According to DFT (r2SCAN), an Y-for-Sc substitution in NiAs-type ScTe (under +1% of biaxial strain in the (0001) plane, 1 in 18) (remark: doubtful: it includes the strain energy of another functional's geometry) has an energy of substitution of -0.24 eV.

At the PBE+D3(BJ) level, a Cl-for-S substitution (site 2 of 6) in TaMo₃S₆Se₂ (Pm) (1 in 12) shows an energy of substitution of -0.38 eV.

According to MACE-MPA-0 (machine-learned potential), a Ta-for-Ti substitution in cubic SrTiO₃ (Pm3̄m) (1 in 7) has an energy of substitution of 0.01 eV.

According to DFT (LDA), a Ga-for-Al substitution (4-fold site) in θ-Al₂O₃ (1 in 12) has an energy of substitution of 2.92 eV.

At the MACE-MPA-0 (machine-learned potential) level, a N-for-O substitution (site 1 of 4) in Ba₃ZrSn₂O₉ (P4/mmm) (1 in 18) shows an energy of substitution of 4.75 eV.

At the PET-OMat-S (machine-learned potential) level, a Te-for-As substitution (site 4 of 5) in ordered Ga₀.₆Al₀.₄As (Cm) (1 in 15) shows an energy of substitution of 0.47 eV.

According to DFT (PBEsol), a vanadium-for-Ti substitution in ZrTiNbN₃ (I4mm) (1 in 5) has an energy of substitution of 1.66 eV.

At the WC level, C substituting for N (next to 3 Nb and 3 Ta) in TaNb3N4 (P-6m2) (1 in 16) (remark: doubtful: it includes the strain energy of another functional's geometry) shows an energy of substitution of 1.56 eV.

At the PBE+D3(BJ) level, an In-for-W substitution (site 2 of 2) in NbW₂MoSe₈ (P3m1) (1 in 8) shows an energy of substitution of 4.21 eV.

At the DFT (r2SCAN) level, a Bi-for-Ge substitution in ZrGeO₄ (P4/nbm) (1 in 4) shows an energy of substitution of 3.92 eV.

According to DFT (PBEsol), a Zr-for-Ti substitution in CuTi₂S₄ (I4₁/amd) (1 in 8) has an energy of substitution of -0.49 eV.

According to DFT (PBE), a Sb-for-Se substitution in Cu₂AlGaSe₄ (I4̄) (1 in 16) has an energy of substitution of 1.71 eV.

According to rev-vdW-DF2, a Mn-for-W substitution in TiW₂CN₂ (P6̄m2) (1 in 8) (remark: doubtful: it includes the strain energy of another functional's geometry) has an energy of substitution of 1.29 eV.

According to DFT (PBE), a Ge-for-Pt substitution in LiPtF₆ (R3̄) (1 in 4) has an energy of substitution of -4.17 eV.

At the DFT (LDA) level, a Cu-for-Zn substitution in rock-salt ZnO (1 in 16) (remark: doubtful: it includes the strain energy of another functional's geometry) shows an energy of substitution of 2.24 eV.

According to DFT (PBEsol), an Ag-for-Mg substitution in ordered Mg₀.₅Cd₀.₅Te (P4̄m2) (1 in 8) has an energy of substitution of 2.26 eV.

According to DFT (PBEsol), a Bi-for-S substitution in KLuS₂ (C2/m) (under -1.5% of biaxial strain in the (10-10) plane, 1 in 18) has an energy of substitution of 4.69 eV.

According to DFT (PBEsol), an Ag-for-Mn substitution (next to 4 Fe and 4 Mn) in Mn₃Fe₃Co₂ (P4̄m2) (1 in 12) (remark: doubtful) has an energy of substitution of 1.58 eV.

At the r2SCAN+rVV10 level, a S-for-N substitution (next to 3 Ge) in Hf₃Ge₃N₈ (R3) (1 in 16) (remark: doubtful: it includes the strain energy of another functional's geometry) shows an energy of substitution of 0.43 eV.

According to DFT (r2SCAN), a K-for-Na substitution in NaAlI₄ (Pnma) (1 in 4) has an energy of substitution of -0.56 eV.

At the DFT (PBE) level, an In-for-Sn substitution in half-Heusler ZrPdSn (1 in 8) shows an energy of substitution of 0.98 eV.

At the vdW-DF2 level, a Sb-for-Pb substitution in BaPbTi₂O₆ (I4mm) (1 in 4) (remark: doubtful: it includes the strain energy of another functional's geometry) shows an energy of substitution of 1.70 eV.

At the SevenNet-0 (machine-learned potential) level, an O-for-P substitution (next to 1 Si and 3 Zn) in ZnSiP₂ (R3m) (1 in 14) shows an energy of substitution of -2.78 eV.

According to SevenNet-0 (machine-learned potential), a Si-for-Al substitution in ordered Ga₀.₅Al₀.₅As (P4̄m2) (under +2% of biaxial strain in the (001) plane, 1 in 8) has an energy of substitution of 1.05 eV.